Calculated properties

ordered Ga₀.₅Al₀.₅N [Pmc2₁], (100)-oriented surface, outermost layer GaN, subsurface AlN, from the bulk band edges by r2SCAN meta-GGA => conduction band minimum below the vacuum level 2.78 eV
Sc₂GeTe₄ [C2/m], Teᵢ, at the chemical potential limit most favorable to the defect by r2SCAN+rVV10 with HSE06 band edges (remark: further charges may be stable) => defect formation energy at mid-gap 1.85 eV
CoP₂ [P2₁/c], (001)-oriented surface, outermost layer P, subsurface P and Co, from the bulk band edges by r2SCAN meta-GGA => ionization energy 5.38 eV
NaYO2 [C2/c], (001) surface, ending in O over NaY by r2SCAN meta-GGA => calculated surface band gap 3.57 eV
alpha-quartz SiO₂, S_{O} by r2SCAN meta-GGA => transition level ε(+/0) measured from the VBM 0.78 eV
GdZnTl [P6₃/mmc], (10-11)-oriented surface, outermost layer a half-occupied layer of Zn, subsurface Tl by r2SCAN meta-GGA => work function φ 3.92 eV
Cd₂SiO₄ [Fddd], (001)-oriented surface, outermost layer 2 O, subsurface Cd₂Si, from the bulk band edges by r2SCAN meta-GGA => conduction band minimum below the vacuum level 4.91 eV
Cs₅BiMo₄O₁₆ [C2/c], v_{O}, 8f (0.0, 0.08, 0.58), growth conditions giving the lowest defect formation energy by r2SCAN with HSE06 band edges (remark: further charges may be stable) => defect formation energy at mid-gap 0.54 eV
β-Si₃N₄, Hfᵢ migration, 2+ charge state, unpaired electrons: 2 by RPA+ on r2SCAN's orbitals (remark: this method missed its lab check) => migration energy along the [0 0 1] direction 0.57 eV
MnBe₂ [P6₃/mmc], (10-10)-oriented surface, outermost layer a half-occupied layer of Be, subsurface 2 Be and Mn₂Be by r2SCAN meta-GGA => isotropic surface stress f (tensile positive) 0.6 N/m
NaZr₂AsTe₂ [R-3m], (01-12)-oriented surface, outermost layer Te, subsurface Zr by r2SCAN+rVV10 => surface energy γ 0.73 J/m2
zincblende MgSe, (100)-oriented surface, outermost layer a half-occupied layer of Mg, subsurface Se, from the bulk band edges by r2SCAN+rVV10 => ionization energy 5.89 eV